First-principles data

compound, symmetry, functional, HSE06 hole complexity factor, minimum effective mass of holes over all directions at the HSE06 level [m0], HSE06 hole effective mass along the heaviest direction [m0], HSE06 minimum direct VB1–VB2 splitting near the VBM [eV], assured N_v*K* for holes (HSE06), assured valence-band density of states effective mass at the HSE06 level [m0]
MgHfN₂, "I4₁/amd, tetragonal", DFT-HSE06, 1.5, 0.55, 0.64, 0.01, 1.5, 0.76
strontium diazide (Sr(N₃)₂), "Fddd, orthorhombic", DFT-HSE06, 6.9, 2.24, 40.34, 0.00, 1.9, 7.27
In₂GeTe₄, "I-4, tetragonal", DFT-HSE06, 2.4, 0.78, 1.45, 1.21, 2.4, 1.65
CdAu2SnTe2Se2, C2, DFT-HSE06, 1.3, 0.39, 1.71, 0.18, 1.3, 0.81
Ag2CdSnSeS3, Cm, DFT-HSE06, 2.1, 0.30, 4.16, 0.03, 2.1, 1.05
Ba₂PbUO₆, "Fm-3m, cubic", DFT-HSE06, 4.1, 2.45, 2.45, 1.53, 4.1, 5.62
Ag₂CdSiTe₂S₂, "C2, monoclinic", DFT-HSE06, 1.2, 0.58, 1.08, 0.16, 1.0, 0.73
LaCuSe₂, "P2₁/c, monoclinic", DFT-HSE06, 1.1, 0.23, 0.86, 0.17, 1.1, 0.47